clean AlN(10-10) surface, reaction GaH(g) → GaH* (adsorption of a growth species), 1.23 nm² cell
functional: RPBE//r2SCAN+rVV10
remark: not checked against measurements
reaction energy for adsorption (negative if exothermic): -1.79 eV

the reaction CH2NH* → CH2N* + H* on Ru(10-11)
functional: harmonic transition-state theory on rev-vdW-DF2
remark: this method missed its lab check on barriers
log10(k1/s⁻¹), forward step, T = 200 °C: 3.2
log10(k1/s⁻¹), forward step, T = 300 °C: 5.0
log10(k1/s⁻¹), forward step, T = 400 °C: 6.3
log10(k_rev/s⁻¹) at 300 °C, per site at unit coverages: 1.7
base-10 logarithm of the reactive sticking coefficient at 300 °C: 0.0

*ScCl3 + *AlCl2 → *AlCl3 + *ScCl2 on the mixed Al/Sc-terminated Al3Sc(111) surface
functional: RPBE//rev-vdW-DF2
remark: the barrier may be too low, as DFT didn't follow the whole path; the top lies below the separated reactants or products
transition-state energy relative to the separately adsorbed reactants: 0.81 eV

the reaction CuI* → Cu* + I* on Al-terminated θ-CuAl2(001)
functional: harmonic transition-state theory on r2SCAN+rVV10//rev-vdW-DF2
remark: the same calculation in rev-vdW-DF2 missed its lab check on barriers; the saddle has no imaginary mode on a rigid slab; the surface itself rearranges
log10(k1/s⁻¹), forward step, T = 200 °C: 10.7
log10(k1/s⁻¹), forward step, T = 300 °C: 11.0
log10(k1/s⁻¹), forward step, T = 400 °C: 11.1
base-10 logarithm of the reactive sticking coefficient at 300 °C: 0.0